DFT results

crystal  space group  theory  ΔEf [eV/atom]
GaFrTe₂  P6₃/mmc, #194  PET-MAD-S 1.6 (machine-learned potential)  -0.54